Relaxed structures from a DFT study of Al on Si's site at the C core of the 90° Shockley partial in SiC (F-43m)

They can include metastable forms and reference structures, such as a clean host or a free molecule. Learned potentials proposed many of the starting structures, and made any amorphous part.

The defect in the dipole's cell (AlC288Si287, charge -1), relaxed in r2SCAN:
576
Lattice="15.0888 -15.1411 0.0158 16.9147 15.1411 -0.0209 0 0 12.3218" pbc="T T T"
C 8.445 -7.872 0.014
Si 15.609 -7.254 0.006
C 15.643 -5.364 0.005
C 20.927 -5.385 0.008
Si 22.701 -4.782 0.025
Si 6.6 -4.693 0.01
Si 17.432 -4.735 0.004
C 22.753 -2.906 0.027
C 27.841 -2.915 0.006
C 6.523 -2.801 0.005
C 17.533 -2.848 0.001
Si 2.873 -2.195 0.01
Si 14.033 -2.197 0.003
C 2.615 -0.308 0.031
C 14.291 -0.314 0.004
Si 0.809 0.322 0.002
Si 6.05 0.362 0.016
C 16.279 2.21 0
C 27.274 2.166 0.001
Si 18.086 2.839 -0.002
Si 12.825 2.898 0.001
C 18.156 4.732 0.002
C 23.552 4.697 0.02
C 12.868 4.764 0.006
Si 25.355 5.339 0.003
Si 14.631 5.377 0.004
Si 19.955 5.351 0.007
C 9.34 7.24 -0.001
C 14.637 7.255 0.006
C 19.968 7.253 0.002
Si 11.103 7.855 0.021
Si 16.401 7.887 0
Si 21.757 7.889 0.006
C 11.079 9.716 0.05
C 16.363 9.774 -0.005
C 21.73 9.792 -0.005
Si 12.823 10.359 0.005
Si 18.126 10.409 -0.008
C 18.03 12.298 -0.016
Si 10.913 0.501 0.139
Si 23.571 2.762 0.076
Si 24.527 -2.305 0.169
C 25.083 -0.524 0.536
Si 8.813 0.505 1.165
C 26.598 -0.493 1.304
C 9.409 -2.729 1.448
C 13.053 -12.933 1.544
Si 14.813 -12.296 1.548
C 14.739 -10.406 1.547
C 20.032 -10.368 1.53
Si 11.136 -9.792 1.549
Si 16.506 -9.772 1.547
C 11.136 -7.875 1.545
C 16.49 -7.887 1.545
C 21.776 -7.884 1.539
Si 18.26 -7.253 1.544
Si 12.932 -7.249 1.547
C 18.287 -5.376 1.545
C 7.55 -5.292 1.546
C 12.967 -5.348 1.547
Si 20.062 -4.758 1.547
Si 9.367 -4.658 1.507
Si 14.772 -4.728 1.547
C 20.136 -2.886 1.542
C 14.876 -2.836 1.549
Si 16.695 -2.205 1.541
Si 11.338 -2.15 1.527
C 22.104 -0.429 1.499
C 16.93 -0.32 1.528
Si 18.763 0.304 1.502
Si 30.169 0.313 1.508
C 3.261 2.229 1.532
C 13.648 2.219 1.542
C 18.965 2.196 1.53
C 8.449 2.319 1.466
Si 15.428 2.849 1.542
Si 20.81 2.795 1.536
Si 26.265 2.753 1.548
Si 4.982 2.904 1.516
Si 10.201 2.947 1.525
C 15.497 4.736 1.543
C 20.851 4.707 1.543
C 26.262 4.694 1.535
C 10.22 4.794 1.539
Si 6.698 5.402 1.508
Si 11.99 5.381 1.545
Si 17.278 5.366 1.542
C 17.291 7.258 1.541
C 22.668 7.258 1.548
Si 13.747 7.874 1.547
Si 19.073 7.889 1.54
C 13.713 9.749 1.548
C 19.041 9.787 1.535
Si 15.46 10.396 1.535
Si 20.82 10.431 1.534
C 15.369 12.281 1.522
Si 17.106 12.931 1.521
C 16.887 14.822 1.517
Si 23.547 -7.291 1.552
Si 7.546 -7.227 1.557
C 23.54 -5.446 1.562
Si 25.286 -4.825 1.629
C 3.824 -2.812 1.554
Si 21.909 -2.273 1.555
Si 26.955 -2.322 1.553
Si 5.608 -2.143 1.567
C 5.336 -0.256 1.612
C 11.755 -0.298 1.59
Si 3.479 0.343 1.562
Si 13.5 0.328 1.56
C 24.436 2.196 1.643
Si 22.661 5.329 1.566
C 11.989 7.242 1.557
C 25.252 -2.984 1.726
Al 23.942 0.236 1.897
C 9.091 -0.276 2.893
Si 8.6 -2.102 3.021
C 29.274 -0.334 3.008
Si 21.344 0.246 3.018
Si 27.385 0.27 2.954
Si 7.579 2.947 3.014
C 7.58 4.8 3.043
C 15.716 -12.926 3.087
Si 17.464 -12.287 3.091
C 12.054 -10.417 3.086
C 17.396 -10.403 3.086
Si 13.834 -9.781 3.086
Si 19.15 -9.762 3.081
C 8.444 -7.875 3.095
C 13.824 -7.885 3.085
C 19.131 -7.891 3.083
Si 15.608 -7.257 3.085
Si 20.895 -7.275 3.081
Si 10.238 -7.226 3.082
C 15.643 -5.367 3.085
C 20.9 -5.422 3.087
C 10.257 -5.298 3.07
Si 22.666 -4.843 3.095
Si 12.081 -4.702 3.086
Si 17.43 -4.737 3.084
Si 6.651 -4.635 3.092
C 22.66 -3.025 3.097
C 17.528 -2.851 3.083
C 27.847 -2.903 3.099
C 12.163 -2.803 3.097
C 6.645 -2.667 3.091
Si 2.865 -2.198 3.087
Si 14.023 -2.191 3.091
Si 19.321 -2.227 3.079
C 2.623 -0.307 3.086
C 14.293 -0.308 3.113
C 19.531 -0.341 3.066
Si 0.821 0.323 3.068
Si 10.864 0.347 3.091
Si 16.104 0.322 3.087
C 21.675 2.149 3.093
C 11.015 2.237 3.06
C 16.287 2.21 3.079
C 27.246 2.172 3.062
C 5.823 2.351 3.067
Si 18.093 2.836 3.074
Si 29.029 2.821 3.058
Si 12.791 2.854 3.077
C 12.847 4.734 3.084
C 18.162 4.733 3.079
C 23.548 4.696 3.132
Si 25.355 5.334 3.082
Si 9.343 5.4 3.074
Si 14.62 5.362 3.083
Si 19.962 5.354 3.082
C 14.629 7.244 3.085
C 9.339 7.251 3.083
C 19.978 7.264 3.079
Si 11.107 7.848 3.101
Si 16.397 7.882 3.08
Si 21.773 7.906 3.084
C 11.09 9.697 3.128
C 16.359 9.77 3.075
C 21.762 9.832 3.074
Si 12.824 10.361 3.093
Si 18.123 10.406 3.072
C 18.025 12.295 3.062
Si 14.46 12.919 3.053
Si 6.014 0.501 3.214
Si 23.561 2.759 3.167
Si 24.334 -2.332 3.296
C 23.799 -0.558 3.858
Si 8.106 0.511 4.25
C 22.265 -0.512 4.442
C 26.721 -0.383 4.543
C 8.439 2.32 4.549
C 13.04 -12.937 4.619
Si 14.807 -12.301 4.625
C 14.736 -10.409 4.627
C 20.03 -10.365 4.63
Si 11.149 -9.78 4.627
Si 16.504 -9.775 4.627
C 11.141 -7.87 4.622
C 16.488 -7.889 4.626
C 21.778 -7.883 4.622
Si 18.258 -7.257 4.623
Si 23.547 -7.284 4.639
Si 7.543 -7.229 4.636
Si 12.935 -7.248 4.624
C 12.97 -5.351 4.622
C 18.283 -5.38 4.626
C 23.544 -5.433 4.647
C 7.548 -5.297 4.632
Si 20.057 -4.77 4.625
Si 9.364 -4.661 4.622
Si 14.774 -4.73 4.624
C 20.122 -2.903 4.627
C 3.806 -2.831 4.622
C 14.881 -2.842 4.625
C 9.401 -2.732 4.619
Si 21.892 -2.333 4.621
Si 26.954 -2.275 4.628
Si 16.696 -2.205 4.623
Si 5.573 -2.144 4.627
C 16.931 -0.321 4.625
Si 3.418 0.335 4.644
Si 13.436 0.34 4.649
Si 18.738 0.31 4.606
Si 30.149 0.31 4.565
C 3.254 2.228 4.62
C 13.637 2.221 4.622
C 18.953 2.202 4.618
Si 15.426 2.845 4.618
Si 20.789 2.81 4.617
Si 26.338 2.806 4.634
Si 4.979 2.909 4.619
Si 10.195 2.901 4.598
C 15.494 4.734 4.622
C 20.843 4.717 4.627
C 26.281 4.715 4.619
C 10.216 4.766 4.609
Si 22.65 5.343 4.647
Si 6.699 5.4 4.594
Si 11.985 5.37 4.626
Si 17.278 5.363 4.619
C 11.987 7.234 4.638
C 17.29 7.254 4.619
C 22.664 7.265 4.631
Si 13.747 7.868 4.627
Si 19.071 7.885 4.619
C 13.716 9.741 4.627
C 19.037 9.78 4.612
Si 15.46 10.397 4.614
Si 20.814 10.422 4.612
C 15.369 12.286 4.599
Si 17.107 12.932 4.599
C 16.889 14.824 4.581
Si 25.303 -4.83 4.685
C 25.283 -2.989 4.743
Si 11.294 -2.153 4.651
C 5.163 -0.282 4.681
C 11.573 -0.269 4.695
C 24.563 2.147 4.746
Si 24.971 0.251 4.977
C 7.824 -0.283 5.96
Si 8.318 -2.137 6.093
C 19.62 -0.341 6.112
C 29.361 -0.339 6.121
Si 21.499 0.248 6.055
Si 27.561 0.261 6.075
C 21.69 2.153 6.142
C 5.874 2.256 6.144
Si 7.588 2.934 6.102
C 7.579 4.788 6.128
Si 9.345 5.386 6.149
C 18.03 12.298 6.143
Si 14.468 12.908 6.141
C 15.71 -12.926 6.168
Si 17.458 -12.285 6.171
C 12.055 -10.414 6.169
C 17.396 -10.398 6.167
Si 13.836 -9.779 6.169
Si 19.149 -9.743 6.163
C 8.443 -7.878 6.176
C 13.823 -7.882 6.167
C 19.137 -7.871 6.164
Si 15.608 -7.255 6.167
Si 20.908 -7.254 6.163
Si 10.24 -7.239 6.163
C 15.643 -5.364 6.167
C 20.928 -5.384 6.169
C 10.271 -5.326 6.15
Si 22.703 -4.785 6.185
Si 6.599 -4.693 6.171
Si 12.089 -4.715 6.162
Si 17.431 -4.735 6.165
C 22.754 -2.904 6.188
C 27.846 -2.917 6.167
C 6.523 -2.802 6.166
C 12.192 -2.823 6.162
C 17.532 -2.847 6.165
Si 2.873 -2.195 6.17
Si 14.032 -2.197 6.165
Si 19.332 -2.223 6.157
C 2.616 -0.308 6.191
C 14.29 -0.314 6.166
Si 0.81 0.322 6.161
Si 16.09 0.322 6.155
Si 6.05 0.361 6.176
C 16.279 2.211 6.16
C 27.271 2.158 6.164
C 11.072 2.346 6.154
Si 18.085 2.84 6.156
Si 23.546 2.754 6.224
Si 29.043 2.828 6.152
Si 12.825 2.898 6.161
C 18.155 4.732 6.162
C 23.549 4.685 6.189
C 12.868 4.763 6.167
Si 25.351 5.331 6.162
Si 14.631 5.377 6.164
Si 19.954 5.351 6.165
C 9.341 7.239 6.159
C 14.637 7.254 6.166
C 19.967 7.252 6.163
Si 11.105 7.85 6.182
Si 16.401 7.887 6.16
Si 21.756 7.889 6.167
C 11.083 9.709 6.21
C 16.363 9.774 6.155
C 21.73 9.792 6.156
Si 12.826 10.356 6.166
Si 18.127 10.409 6.152
Si 24.526 -2.316 6.325
Si 10.913 0.501 6.299
C 25.075 -0.495 6.79
Si 8.813 0.505 7.326
C 26.602 -0.492 7.483
C 9.408 -2.731 7.609
C 8.449 2.318 7.627
C 13.056 -12.934 7.703
Si 14.815 -12.295 7.708
C 14.74 -10.405 7.708
C 20.032 -10.368 7.691
Si 11.131 -9.804 7.711
Si 16.507 -9.771 7.707
C 11.13 -7.884 7.706
C 16.492 -7.885 7.706
C 21.777 -7.884 7.7
Si 12.929 -7.253 7.708
Si 18.263 -7.251 7.705
Si 23.548 -7.293 7.712
Si 7.544 -7.23 7.718
C 12.965 -5.351 7.708
C 18.292 -5.37 7.706
C 23.543 -5.448 7.722
C 7.549 -5.294 7.707
Si 20.069 -4.753 7.708
Si 9.366 -4.66 7.668
Si 14.771 -4.729 7.708
C 20.148 -2.871 7.703
C 3.823 -2.812 7.715
C 14.875 -2.837 7.71
Si 21.927 -2.273 7.718
Si 26.966 -2.33 7.717
Si 11.336 -2.15 7.688
Si 16.694 -2.204 7.703
Si 5.608 -2.143 7.728
C 22.169 -0.384 7.656
C 16.93 -0.319 7.691
Si 3.48 0.343 7.723
Si 13.498 0.328 7.721
Si 18.758 0.309 7.664
Si 30.176 0.312 7.666
C 3.262 2.229 7.693
C 13.648 2.22 7.703
C 18.961 2.198 7.692
Si 26.269 2.725 7.71
Si 15.428 2.849 7.703
Si 20.8 2.8 7.697
Si 4.983 2.904 7.676
Si 10.201 2.946 7.686
C 15.496 4.736 7.704
C 20.848 4.709 7.705
C 26.245 4.669 7.697
C 10.221 4.794 7.7
Si 22.656 5.328 7.728
Si 6.698 5.402 7.669
Si 11.991 5.38 7.706
Si 17.277 5.367 7.702
C 11.99 7.24 7.718
C 17.291 7.259 7.702
C 22.667 7.255 7.709
Si 13.748 7.873 7.708
Si 19.072 7.889 7.701
C 13.714 9.748 7.709
C 19.04 9.787 7.696
Si 15.462 10.395 7.696
Si 20.819 10.432 7.695
C 15.372 12.28 7.682
Si 17.108 12.93 7.682
C 16.89 14.821 7.675
Si 25.293 -4.836 7.786
C 5.336 -0.256 7.773
C 11.754 -0.299 7.75
C 24.384 2.11 7.818
C 25.264 -2.995 7.873
Si 23.92 0.229 8.039
C 9.09 -0.276 9.053
Si 27.416 0.266 9.115
C 15.717 -12.926 9.247
C 12.053 -10.419 9.247
C 17.397 -10.402 9.247
Si 13.835 -9.781 9.247
Si 19.151 -9.76 9.242
C 13.824 -7.886 9.246
C 19.133 -7.889 9.244
Si 15.609 -7.256 9.246
Si 20.897 -7.274 9.242
Si 10.236 -7.23 9.244
C 15.645 -5.366 9.246
C 20.904 -5.419 9.247
C 10.256 -5.3 9.231
Si 12.08 -4.703 9.248
Si 17.433 -4.735 9.245
C 17.534 -2.848 9.243
Si 2.865 -2.197 9.248
Si 19.328 -2.224 9.242
Si 8.599 -2.102 9.182
C 2.624 -0.307 9.246
C 19.545 -0.336 9.221
C 29.291 -0.335 9.165
Si 0.823 0.323 9.228
Si 16.1 0.323 9.249
Si 21.345 0.264 9.19
C 11.015 2.237 9.221
C 16.285 2.212 9.241
C 27.25 2.167 9.22
C 5.823 2.351 9.228
Si 18.091 2.839 9.237
Si 29.034 2.82 9.218
Si 7.579 2.947 9.175
Si 12.791 2.854 9.238
C 12.847 4.734 9.246
C 18.16 4.735 9.24
C 7.581 4.8 9.204
Si 25.353 5.328 9.246
Si 9.344 5.399 9.235
Si 14.62 5.362 9.244
Si 19.96 5.355 9.245
C 14.629 7.244 9.247
C 9.339 7.25 9.244
C 19.978 7.264 9.241
Si 16.397 7.882 9.242
Si 21.772 7.907 9.245
C 16.36 9.77 9.237
C 21.761 9.832 9.235
Si 18.123 10.406 9.234
C 18.025 12.296 9.224
Si 14.465 12.917 9.214
Si 17.465 -12.286 9.252
C 8.442 -7.88 9.255
Si 22.671 -4.846 9.255
Si 6.651 -4.635 9.253
C 22.675 -3.022 9.253
C 27.851 -2.906 9.262
C 12.162 -2.804 9.257
C 6.645 -2.667 9.251
Si 14.022 -2.191 9.253
C 14.291 -0.308 9.273
Si 10.863 0.347 9.253
C 21.661 2.155 9.26
C 23.547 4.685 9.288
Si 11.108 7.847 9.263
C 11.092 9.695 9.289
Si 12.826 10.358 9.255
Si 24.358 -2.35 9.429
Si 6.013 0.501 9.376
Si 23.539 2.756 9.351
C 23.848 -0.515 9.892
Si 8.105 0.511 10.411
C 22.306 -0.505 10.574
C 26.754 -0.377 10.688
Si 30.156 0.31 10.727
C 8.439 2.32 10.71
C 16.893 14.825 10.742
C 13.042 -12.936 10.779
Si 14.809 -12.3 10.786
C 14.737 -10.408 10.788
C 20.03 -10.365 10.791
Si 11.15 -9.78 10.789
Si 16.505 -9.774 10.787
C 11.141 -7.869 10.783
C 16.489 -7.888 10.787
C 21.778 -7.883 10.783
Si 18.26 -7.255 10.784
Si 23.547 -7.283 10.8
Si 7.543 -7.229 10.796
Si 12.936 -7.247 10.785
C 12.971 -5.35 10.782
C 18.287 -5.377 10.786
C 23.544 -5.433 10.807
C 7.548 -5.297 10.792
Si 20.062 -4.767 10.787
Si 25.3 -4.826 10.843
Si 9.364 -4.661 10.783
Si 14.775 -4.729 10.785
C 20.135 -2.895 10.785
C 3.806 -2.831 10.783
C 14.883 -2.841 10.785
C 9.401 -2.732 10.78
Si 21.911 -2.331 10.78
Si 26.954 -2.269 10.79
Si 11.294 -2.153 10.812
Si 16.697 -2.205 10.783
Si 5.573 -2.144 10.788
C 5.162 -0.282 10.842
C 16.932 -0.319 10.781
Si 3.417 0.335 10.806
Si 13.435 0.34 10.81
Si 18.738 0.312 10.766
C 3.254 2.229 10.782
C 13.636 2.221 10.783
C 18.951 2.203 10.78
Si 15.425 2.846 10.78
Si 20.786 2.812 10.791
Si 26.341 2.806 10.795
Si 4.978 2.909 10.78
Si 10.195 2.902 10.76
C 15.494 4.734 10.783
C 20.843 4.718 10.789
C 26.283 4.716 10.78
C 10.216 4.766 10.771
Si 22.651 5.344 10.809
Si 6.699 5.4 10.755
Si 11.985 5.371 10.788
Si 17.277 5.363 10.782
C 11.987 7.235 10.801
C 17.29 7.255 10.781
C 22.664 7.265 10.788
Si 13.747 7.868 10.789
Si 19.071 7.885 10.781
C 13.716 9.741 10.789
C 19.037 9.78 10.774
Si 15.46 10.397 10.776
Si 20.814 10.422 10.774
C 15.369 12.286 10.762
Si 17.108 12.932 10.761
C 25.277 -2.984 10.896
C 11.572 -0.268 10.856
C 24.565 2.144 10.895
Si 25.003 0.248 11.113
C 7.824 -0.283 12.121
Si 21.515 0.244 12.236
Si 27.567 0.266 12.235
C 15.71 -12.926 12.329
Si 17.458 -12.285 12.332
C 12.058 -10.409 12.33
C 17.396 -10.398 12.328
Si 13.837 -9.777 12.329
Si 19.148 -9.743 12.324
C 13.825 -7.881 12.327
C 19.137 -7.871 12.325
Si 20.907 -7.254 12.324
Si 10.242 -7.236 12.324
C 10.272 -5.323 12.311
Si 12.09 -4.713 12.323
C 12.193 -2.821 12.322
Si 19.335 -2.223 12.318
Si 8.318 -2.136 12.254
C 19.617 -0.341 12.26
C 29.366 -0.336 12.281
Si 16.092 0.322 12.315
C 21.703 2.152 12.306
C 5.874 2.256 12.305
C 11.072 2.346 12.315
Si 29.042 2.831 12.312
Si 7.588 2.934 12.263
C 7.579 4.789 12.289
Si 9.345 5.388 12.31
Si 14.465 12.91 12.302
